Simulation summary

Q: What does r2SCAN+rVV10 with HSE06 band edges give for Sb on Ge's site in Cu2ZnGeTe3S (space group Cm) (remark: further charges may be stable)?
A: The number of unpaired spins in charge state +1 is 0.00 and the number of unpaired spins in charge state 0 is 1.

Task: estimate the r2SCAN with HSE06 band edges result for the N_O defect in palladium(II) sulfate (space group C2/c, No. 15) (site 8f at 0.17 0.06 0.79).
Answer: number of unpaired spins in charge state +1 0.00, number of unpaired spins in charge state 0 1 and number of unpaired spins in charge state -1 0.00

Task: estimate the r2SCAN with HSE06 band edges result for the H_i defect in BaAuSF (space group Cmme, No. 67).
Answer: number of unpaired spins in charge state +1 0.00, number of unpaired spins in charge state 0 1 and number of unpaired spins in charge state -1 0.00

Q: What does r2SCAN+rVV10 with HSE06 band edges give for the As_Se defect in Sr2Si2Se5 (space group P2_1/c, No. 14) (site 4e at 0.09 0.08 0.94)?
A: The number of unpaired spins in charge state +1 is 0.00, the number of unpaired spins in charge state 0 is 1 and the number of unpaired spins in charge state -1 is 0.00.

Task: estimate the r2SCAN with HSE06 band edges result for the N_O defect in thortveitite-type lutetium pyrosilicate (site 2c at 0 0 0.5).
Answer: number of unpaired spins in charge state +1 2, number of unpaired spins in charge state 0 1 and number of unpaired spins in charge state -1 0.00

Q: What does r2SCAN with HSE06 band edges give for the Ge_P defect in sodium monophosphide (space group P2_12_12_1, No. 19) (site 4a at 0.15 0.18 0.12)?
A: The number of unpaired spins in charge state +1 is 0.00, the number of unpaired spins in charge state 0 is 1 and the number of unpaired spins in charge state -1 is 0.00.

Q: What does r2SCAN with HSE06 band edges give for the La_i defect in SrLa2O4 (space group Fd-3m, No. 227) (remark: further charges may be stable)?
A: The number of unpaired spins in charge state +3 is 0.00 and the number of unpaired spins in charge state +2 is 1.

Task: estimate the r2SCAN with HSE06 band edges result for the C_O defect in Sc2(SeO3)2(SeO4) (space group P2_1/c, No. 14) (site 4e at 0.27 0.72 0.88).
Answer: number of unpaired spins in charge state -1 1 and number of unpaired spins in charge state -2 0.00

Q: What does r2SCAN+rVV10 with HSE06 band edges give for the Te_i defect in Cd7ZnTe8 (space group F-43m, No. 216)?
A: The number of unpaired spins in charge state +1 is 1 and the number of unpaired spins in charge state 0 is 0.00.

Q: What does r2SCAN with HSE06 band edges give for the Ce_Zn defect in ilmenite zinc metastannate (remark: further charges may be stable)?
A: The number of unpaired spins in charge state +2 is 0.00 and the number of unpaired spins in charge state +1 is 1.

Q: What does r2SCAN with HSE06 band edges give for In on Cd's site in Cd2B2O5 (space group P-1) (site 2i at 0.25 0.78 0.63)?
A: The number of unpaired spins in charge state +1 is 0.00, the number of unpaired spins in charge state 0 is 1 and the number of unpaired spins in charge state -1 is 0.00.

Task: estimate the r2SCAN with HSE06 band edges result for the Va_O defect in SrSnV2O8 (space group C2/c, No. 15) (site 8f at 0.23 0.23 0.21).
Answer: number of unpaired spins in charge state +2 0.00, number of unpaired spins in charge state +1 1, number of unpaired spins in charge state 0 0.00 and number of unpaired spins in charge state -1 1

Task: estimate the r2SCAN+rVV10 with HSE06 band edges result for the Sn_In defect in SrIn2Se4 (space group Fddd, No. 70) (site 32h at 0.12 0.25 0.49).
Answer: number of unpaired spins in charge state +1 0.00, number of unpaired spins in charge state 0 1 and number of unpaired spins in charge state -1 0.00

Task: estimate the r2SCAN with HSE06 band edges result for the Al_Sn defect in Ag2MgSnS4 (space group P-42m, No. 111).
Answer: number of unpaired spins in charge state 0 1 and number of unpaired spins in charge state -1 0.00

Q: What does r2SCAN with HSE06 band edges give for the Ta_Mg defect in 1:2 ordered perovskite barium magnesium tantalate (remark: further charges may be stable)?
A: The number of unpaired spins in charge state +3 is 0.00 and the number of unpaired spins in charge state +2 is 1.

Q: What does r2SCAN with HSE06 band edges give for the Cl_O defect in Lu4Hf3O12 (space group P-1, No. 2) (site 2i at 0.41 0.58 0.18) (remark: further charges may be stable)?
A: The number of unpaired spins in charge state +1 is 0.00 and the number of unpaired spins in charge state 0 is 1.

Task: estimate the r2SCAN+rVV10 with HSE06 band edges result for the La_i defect in potassium lanthanum sulfide (space group R-3m, No. 166) (remark: further charges may be stable).
Answer: number of unpaired spins in charge state +3 0.00, number of unpaired spins in charge state +2 1 and number of unpaired spins in charge state -1 0.00

Q: What does r2SCAN with HSE06 band edges give for O vacancy in Na3VO4·3H2O (space group R3) (site 3a at 0 0 0.81) (remark: further charges may be stable)?
A: The number of unpaired spins in charge state +2 is 0.00, the number of unpaired spins in charge state +1 is 1 and the number of unpaired spins in charge state 0 is 0.00.

Task: estimate the r2SCAN+rVV10 with HSE06 band edges result for S on Si's site in GeSiS3 (space group P21/c).
Answer: number of unpaired spins in charge state +2 0.00, number of unpaired spins in charge state +1 1, number of unpaired spins in charge state 0 0.00, number of unpaired spins in charge state -1 1, number of unpaired spins in charge state -2 0.00 and number of unpaired spins in charge state -3 1

Q: What does r2SCAN with HSE06 band edges give for the Co_Hf defect in perovskite strontium hafnium sulfide (space group Pnma, No. 62)?
A: The number of unpaired spins in charge state +3 is 4, the number of unpaired spins in charge state +2 is 3, the number of unpaired spins in charge state -2 is 3 and the number of unpaired spins in charge state -3 is 2.

Task: estimate the r2SCAN with HSE06 band edges result for the Al_Zn defect in BaZn2Si2O7 (space group Cmcm, No. 63) (remark: further charges may be stable).
Answer: number of unpaired spins in charge state +1 0.00 and number of unpaired spins in charge state 0 1

Task: estimate the r2SCAN with HSE06 band edges result for N on Se's site in Cu6TaNbSe8 (space group F-43m) (site 16e at 0.12 0.12 0.12) (remark: further charges may be stable).
Answer: number of unpaired spins in charge state 0 1 and number of unpaired spins in charge state -1 0.00

Task: estimate the r2SCAN with HSE06 band edges result for the Sr_Zr defect in orthorhombic perovskite SZO (space group Pnma, No. 62) (remark: further charges may be stable).
Answer: number of unpaired spins in charge state 0 0.00, number of unpaired spins in charge state -1 1 and number of unpaired spins in charge state -2 0.00

Q: What does r2SCAN with HSE06 band edges give for interstitial O in orthorhombic Y2TiO5 (space group Pnma)?
A: The number of unpaired spins in charge state +1 is 1, the number of unpaired spins in charge state 0 is 0.00 and the number of unpaired spins in charge state -2 is 0.00.